Calculated properties

| Crystal | Space group | System | lab value | Theory | Remark | Result |
|---|---|---|---|---|---|---|
| In4Ga3As6Sb | R3m | neutral vacant In site (site 4 of 4), 42-atom supercell, referenced to the pure elements | - | HSE | doubtful: it includes the strain energy of another functional's geometry | formation energy 3.90 eV |
| Ca2Au3Ga4Al | C222 | - | - | AM05 | - | density of states within about 0.4 eV of the Fermi level 0.402 states/eV per atom |
| CoI3 | R-3 | two-dimensional (2D) nanosheet, thickness 1 layer | - | rVV10 | - | electron affinity 4.73 eV |
| CoO2 | R-3m | sheet, 1 layer | - | DFT-LDA | - | work function 7.96 eV |
| Rh2ZnIn2(100) surface | P4/mbm | film 13.0 angstroms in thickness | - | r²SCAN+SOC | - | density of states within about 0.2 eV of the Fermi level 0.447 states/eV per atom |
| Li2SrAg2P2 | R-3m | - | - | r²SCAN | - | density of states within about 0.2 eV of the Fermi level 0.053 states/eV per atom |
| D022 vanadium trialuminide | - | Zr on the Al site (site 2 of 2), 16.7% Zr doping | - | DFT-LDA | - | density of states within about 0.4 eV of the Fermi level 0.645 states/eV per atom |
| NbTi3O8 | Cm | neutral vacant Ti site (site 1 of 3), 36-atom supercell, referenced to the pure elements | - | MACE-MPA-0 (machine-learned potential) | - | formation energy 5.36 eV |
| Ni2VP3(110) surface | Pmc2_1 | film 9.0 angstroms in thickness | - | r²SCAN | - | surface energy 1.12 J/m² |
| Cd5ZnS4Se2 | Pmm2 | - | - | HSE | - | calculated band gap 1.93 eV |
| rhombohedral barium titanate | R3m | Pb on the Ti site, 1/7 substitution | undoped BaTiO3 (tetragonal, P4mm): band gap = 3.3 eV | SCAN | - | calculated widest gap near the Fermi level 2.623 eV; calculated gap between filled and empty levels 2.623 eV |
| V3Mo2Rh | P4/mmm | (110) surface, 6.4 Å film | - | r²SCAN+SOC | doubtful: it includes the strain energy of another functional's geometry | surface energy 2.79 J/m² |
| Mo3VS7Te | Pm | - | - | DFT-LDA | - | density of states within about 0.4 eV of the Fermi level 0.382 states/eV per atom |
| Ti2Ru3Ga | P-3m1 | neutral Ru vacancy (next to 3 Ga and 5 Ti), 36-atom cell | - | GGA-PBEsol | - | density of states within about 0.4 eV of the Fermi level 0.598 states/eV per atom |
| CaScPt2Al(100) surface | I-4m2 | film 8.3 angstroms in thickness | - | rev-vdW-DF2 | - | work function 3.48 eV |
| Ti3TaIn2(110) surface | P4/mmm | film 4.6 angstroms in thickness | - | HSE | doubtful: it includes the strain energy of another functional's geometry | surface energy 1.79 J/m² |